| compound | symmetry | system | functional | remark | enthalpy of formation [eV per atom] |
|---|---|---|---|---|---|
| In2IrMg4Pd | P-6m2, No. 187 | - | PBEsol | - | -0.36 |
| Ga2MnPd | P4/mmm, No. 123 | - | LDA | doubtful: it includes the strain energy of another functional's geometry | -0.31 |
| Ta2Ti3NbMo10 | Amm2 | - | r2SCAN+SOC | doubtful: it includes the strain energy of another functional's geometry | -0.11 |
| O8Pd3Zn2 | C2/m, No. 12 | - | MACE-MPA-0 (machine-learned potential) | - | -0.81 |
| PtSiTa | Pnma, No. 62 | - | PET-OMAD-S (machine-learned potential) | - | -0.77 |
| BC3Hf2 | Imm2, No. 44 | - | MACE-MPA-0 (machine-learned potential) | - | -0.17 |
| Ta2CrSe4Te2 | P3m1 | - | PBEsol | not the ground state; doubtful: it includes the strain energy of another functional's geometry | -0.53 |
| PtSbSe | P3m1, No. 156 | - | PET-OMat-S (machine-learned potential) | - | -0.35 |
| InO3Sb | R-3, No. 148 | 2D sheet, 1L | r2SCAN+D3(BJ) | - | -1.61 |
| BaSr2TeS2 | Cc | - | GAM | - | -1.64 |
| CeCuLaMg4Pt | Amm2, No. 38 | - | PET-OMat-S (machine-learned potential) | - | -0.40 |
| AuCuO2 | P2_1/m, No. 11 | - | LDA | doubtful: it includes the strain energy of another functional's geometry | -0.39 |
| AlInB8P6Sb4 | Pm | - | LDA | doubtful: it includes the strain energy of another functional's geometry | 0.09 |
| Sn2SrTe3 | Pmc2_1, No. 26 | - | BEEF-vdW | doubtful: it includes the strain energy of another functional's geometry | -0.71 |
| AlNi3Ta2 | P6_3/mmc, No. 194 | - | r²SCAN | - | -0.37 |
| BiSb7 | R3m, No. 160 | - | PET-OMAD-S (machine-learned potential) | - | 0.00 |